With r2SCAN, we obtain for Ta4GaC3 (space group P63/mmc) an absorption of a small sphere in water (400 to 700 nm) of 11 μm²/μm³ and an absorption of a small sphere in water (700 to 1350 nm) of 3.8 μm²/μm³. With r2SCAN, we obtain for AuIn (space group P63/mmc) an absorption of a small sphere in water (400 to 700 nm) of 12 μm²/μm³ and an absorption of a small sphere in water (700 to 1350 nm) of 3.4 μm²/μm³. With r2SCAN, we obtain for monoclinic ScZr₄Ti (space group C2/c) an absorption of a small sphere in water (400 to 700 nm) of 13 μm²/μm³ and an absorption of a small sphere in water (700 to 1350 nm) of 4.1 μm²/μm³. With r2SCAN, we obtain for La3YCu4 (space group P4/mmm) an absorption of a small sphere in water (400 to 700 nm) of 22 μm²/μm³ and an absorption of a small sphere in water (700 to 1350 nm) of 7.5 μm²/μm³.